DFT results

compound & space group & system & method & mean outward shift of the defect site's first shell of neighbours [Å] & largest shift of a host atom [Å] \\
\hline
CuZnO2 & P3m1, #156 & neutral V_O (next to 3 Cu and 1 Zn), periodic cell with 36 atoms & LDA & 0.471 & 0.792 \\
α′-CoFe & - & neutral V_Fe, periodic cell with 32 atoms & PBEsol & -0.021 & 0.023 \\
KBa3Ru2O9 & P6_3/mmc, #194 & neutral V_O (6-fold site), periodic cell with 30 atoms & PBE & -0.047 & 0.373 \\
ordered Si0.5Ge0.25Sn0.25 & P3m1, #156 & neutral Sn_Ge, periodic cell with 36 atoms & r2SCAN & 0.133 & 0.146 \\
kyanite (Al2SiO5) & P-1 & neutral Al vacancy (site 3 of 4), 32-atom cell & r2SCAN & 0.168 & 0.223 \\
Ga3AlSb2As2 & Pmm2 & neutral Ga vacancy (site 2 of 4), 32-atom cell & r2SCAN & -0.315 & 0.426 \\
Al5P3Sb2 & I-4m2 & neutral Sb vacancy, 30-atom cell & PBEsol & -0.381 & 0.466 \\
TaWSe4 & P-6m2, #187 & neutral Se_W, periodic cell with 24 atoms & rev-vdW-DF2 & 0.114 & 0.182 \\
InAlPSb & R3m & neutral P vacancy, 28-atom cell & r2SCAN & -0.260 & 0.555 \\
Sc5Al2N7 & C2/m, #12 & neutral V_N (site 2 of 4), periodic cell with 42 atoms & PBEsol & 0.074 & 0.107 \\
FeNiB2 & Pmn2_1, #31 & neutral V_B (next to 2 B, 3 Fe and 4 Ni), periodic cell with 32 atoms & PBE & -0.007 & 0.059 \\
LaCo2B2 & I4/mmm & neutral B vacancy, 25-atom cell & PBEsol & 0.006 & 0.049 \\